Calculated properties

When Cd1 I4 Li2 [I-42m] is calculated with LDA+SOC, the volume is 33.0 Å³ per atom.
When Bi1 Na2 Se3 Te1 Y1 [Pm] is calculated with HSE06, the ω_max(Γ) of the simulation cell is 194.7 cm-1 and the E_mix (ref. Na2YBiSe4 and Na2YBiTe4, both P2/m) is 5.636 meV per atom.